triclinic ZnZrTa2O8 (P-1) by r2SCAN meta-GGA → net magnetic moment μ 0.00 μB/atom
HfRe2B (Cmcm) by r2SCAN meta-GGA → net magnetic moment μ 0.00 μB/atom
cubic Zr6WN8 (Fm-3m) by r2SCAN meta-GGA (remark: the magnetic order is undecided) → net magnetic moment μ 0.03 μB/atom
monoclinic ZnTi3O7 (Cc) by HSE06 hybrid DFT → net magnetic moment μ 0.00 μB/atom
triclinic NbMoTcS6 (P1) by HSE06+D3 → net magnetic moment μ 0.00 μB/atom
orthorhombic As2Se5 (Fdd2) by r2SCAN+rVV10 → net magnetic moment μ 0.00 μB/atom
monoclinic CdSn2TeO8 (C2/c) by r2SCAN meta-GGA → net magnetic moment μ 0.00 μB/atom
cubic CaAu (Pm-3m) by r2SCAN meta-GGA → net magnetic moment μ 0.00 μB/atom
trigonal RaSi4O9 (P321) by HSE06 hybrid DFT → net magnetic moment μ 0.00 μB/atom
cubic Na4Zn3V3O12Cl (P-43n) by r2SCAN meta-GGA → net magnetic moment μ 0.00 μB/atom
monoclinic Dy3Fe2B10 (P2/m) by r2SCAN meta-GGA (remark: 4f moments left out; the magnetic order is undecided) → net magnetic moment μ 0.00 μB/atom
monoclinic Hg13Cd2As8Cl12 (P21/c) by r2SCAN+rVV10 → net magnetic moment μ 0.00 μB/atom
Ga2TeSe (P63mc) by r2SCAN+rVV10 → net magnetic moment μ 0.00 μB/atom
rhombohedral ZnSn(BO3)2 (R-3) by HSE06 hybrid DFT → net magnetic moment μ 0.00 μB/atom
rhombohedral Dy2Ni9Ga8 (R-3m) by r2SCAN meta-GGA (remark: 4f moments left out; the magnetic order is undecided) → net magnetic moment μ 0.05 μB/atom
hexagonal CrOs3B8 (P63/mmc) by r2SCAN meta-GGA → net magnetic moment μ 0.00 μB/atom
hexagonal Zr2NbC3 (P63/mmc) by DFT (PBEsol) → net magnetic moment μ 0.00 μB/atom
orthorhombic RbMoSbO6 (Ima2) by r2SCAN meta-GGA → net magnetic moment μ 0.00 μB/atom
orthorhombic La3Lu5Pd4 (Pmm2) by r2SCAN meta-GGA (remark: the magnetic order is undecided) → net magnetic moment μ 0.05 μB/atom
orthorhombic MgIn2S4 (Imma) by r2SCAN+rVV10 → net magnetic moment μ 0.00 μB/atom
orthorhombic CsYFeS3 (Cmcm) by r2SCAN+rVV10 → net magnetic moment μ 0.00 μB/atom
orthorhombic TaSi2 (Cccm) by r2SCAN meta-GGA → net magnetic moment μ 0.00 μB/atom
triclinic BaSr2CaSnSeS4 (P1) by r2SCAN+rVV10 → net magnetic moment μ 0.00 μB/atom
Co2Si3P (P-4m2) by r2SCAN meta-GGA → net magnetic moment μ 0.00 μB/atom